formula  space group  case  theory  remark  result
LaPdZnSi2  I-4m2  on the lattice of LaPdZnGe2  WC  -  mean density of states in a window of roughly ±0.2 eV centred on E$_{F}$ 0.253 states/eV per atom
Mg5Sc3  I4/mmm  -  rev-vdW-DF2  -  mean density of states in a window of roughly ±0.2 eV centred on E$_{F}$ 0.924 states/eV per atom
CaScZn4  Pmmm  -  PBEsol  -  mean density of states in a window of roughly ±0.2 eV centred on E$_{F}$ 0.572 states/eV per atom; modulus of rigidity (Hill average) 39.85 GPa; Young's modulus (Voigt–Reuss–Hill average) 99.06 GPa; Poisson's ratio from the Hill-averaged bulk and shear moduli 0.243; polycrystalline longitudinal sound velocity 4.727 km s⁻¹; polycrystalline transverse sound velocity 2.754 km s⁻¹
PtTe3  P4/mmm  -  LDA  -  mean density of states in a window of roughly ±0.2 eV centred on E$_{F}$ 0.519 states/eV per atom
cubic antiperovskite Ca3AuN  -  -  r2SCAN  -  mean density of states in a window of roughly ±0.2 eV centred on E$_{F}$ 0.499 states/eV per atom
AlNb$_{2}$B$_{6}$  P6/mmm  lattice parameters set to MgNb$_{2}$B$_{6}$ values  r2SCAN  -  mean density of states in a window of roughly ±0.2 eV centred on E$_{F}$ 0.245 states/eV per atom
HfPd$_{3}$Zn$_{2}$  P4/mmm  -  r2SCAN  -  mean density of states in a window of roughly ±0.2 eV centred on E$_{F}$ 0.397 states/eV per atom; directionally averaged bare plasma frequency 5.508 eV; Drude plasma frequency for light polarized in the basal plane 6.018 eV; intraband plasma energy for polarisation parallel to the c axis 4.313 eV; ρ × λ (directional average) 11.39 10⁻¹⁶ Ω m²; ρ$_{0λ}$ within the basal plane 9.580 10⁻¹⁶ Ω m²
BaYCa$_{2}$Pt  P4/mmm  -  r²SCAN-L  doubtful  mean density of states in a window of roughly ±0.2 eV centred on E$_{F}$ 0.884 states/eV per atom
HfMoGe$_{4}$  C2/m  lattice parameters set to NbMoGe$_{4}$ values  HSE03  -  mean density of states in a window of roughly ±0.2 eV centred on E$_{F}$ 0.265 states/eV per atom
Zr$_{5}$Co  P4/mmm  shear strain of +1.5% between the [100] and [001] directions  r²SCAN+rVV10  -  mean density of states in a window of roughly ±0.2 eV centred on E$_{F}$ 1.050 states/eV per atom; E$_{strained}$ − E$_{unstrained}$ 0.705 meV atom⁻¹; τ 0.725 GPa
WPdPt  Cmcm  -  WC  -  mean density of states in a window of roughly ±0.2 eV centred on E$_{F}$ 0.628 states/eV per atom
PtTe2  P-3m1  +0.75% shear strain between [1-100] and [11-20]  HSEsol  -  mean density of states in a window of roughly ±0.2 eV centred on E$_{F}$ 0.309 states/eV per atom; average band velocity magnitude at E$_{F}$ 5.729 10⁵ m/s; E$_{strained}$ − E$_{unstrained}$ 0.269 meV atom⁻¹; τ 0.472 GPa
Nb$_{2}$W$_{2}$CN$_{3}$  Pmm2  lattice parameters set to V$_{2}$W$_{2}$CN$_{3}$ values  r2SCAN  -  mean density of states in a window of roughly ±0.2 eV centred on E$_{F}$ 0.248 states/eV per atom
SnSi$_{4}$Ge$_{2}$C  Pm  -1% isotropic strain within the (001) plane  LDA  -  mean density of states in a window of roughly ±0.2 eV centred on E$_{F}$ 0.127 states/eV per atom; E$_{strained}$ − E$_{unstrained}$ 2.152 meV atom⁻¹; average in-plane stress (tensile positive) -1.630 GPa
TiMoS$_{3}$Se  P3m1  uniaxial strain ε = +2.25% along [11-20]  LDA  -  mean density of states in a window of roughly ±0.2 eV centred on E$_{F}$ 0.387 states/eV per atom
Zr3In2Al  P4/mmm  -  PBEsol  -  mean density of states in a window of roughly ±0.2 eV centred on E$_{F}$ 0.764 states/eV per atom; modulus of rigidity (Hill average) 52.61 GPa; Young's modulus (Voigt–Reuss–Hill average) 135.4 GPa; c$_{11}$ 162.9 GPa; c$_{12}$ 71.68 GPa; c$_{13}$ 81.98 GPa